First-principles data

r2SCAN predicts that the Pd$_{4}$Hf$_{3}$P$_{3}$ (101) surface (#62) (Pd-terminated, with P, Pd, Hf, HfP, HfPd (out of HfPd$_{2}$) and P beneath and, on the other side, terminated by Pd (out of HfPd$_{2}$), with P, Hf, Pd, Pd, Pd and Hf beneath) has a mean surface energy of 1.72 J/m² and a mean tensile surface stress averaged over directions of 1.6 N/m.